Compound  Symmetry  Case  Functional  Remark  Result
Li₄AuI₂Cl  P2/m  -  GGA-PBEsol  without LO-TO splitting  ω_max(Γ) 364 cm-1
TaFe₂Rh  I4/mmm  at the lattice parameters of CrFe₂Rh  GGA-PBEsol  -  density of states within about 0.2 eV of the Fermi energy 1.076 states/eV per atom; average v_F 3.091 10⁵ m/s; spin polarization near the Fermi level -17.00 %; largest local magnetic moment (spin contribution) 0.752 μB